First-principles data

## the fcc Rh(001) / 6.9 F atoms per nm² / fcc Rh(001) junction, listed from the bottom up, close-packed rows parallel
RPBE results
remark: the same calculation in r2SCAN missed its lab check; an idealized interface
work of separation W_sep at the weakest plane: 1.67 J m⁻²

## zinc-blende GaP (space group F-43m), magnesium-for-gallium substitution paired with an oxygen-for-phosphorus substitution, charge -2, atom: P with 3 Ga at 2.32 to 2.34 Å and 1 Mg at 2.58 Å, 2.6 Å from the defect
r2SCAN results
ground-state Bader charge of P: -0.99 e
change in P Bader charge relative to the perfect crystal: -0.19 e